Simulation summary

interstitial O at the Σ5 (310)[001] symmetric tilt grain boundary in diamond-cubic Si (q = 0, boundary area per solute 0.94 nm²) was studied in DFT (PBEsol) (remark: not checked against measurements), where its segregation energy from an interstitial site in bulk Si (negative if bound) (most stable site) equals -0.49 eV.